DFT results

formula, system, theory, refractive index at a wavelength of 954 nm, birefringence value (Δn) at λ = 954 nm
kesterite CZGSe, "gap: HSE06, wavelength: 954, thickness: 500", "r²SCAN with independent particles and HSE06's gap, at 954 nm", 3.43, 0.053